Calculated properties

Within HSE06 with r2SCAN's spin-orbit shift, the 2D heterostructure phosphorene/MoTe2 is found to have a calculated lower sheet's gap of 1.37 eV and a calculated upper sheet's gap of 1.55 eV.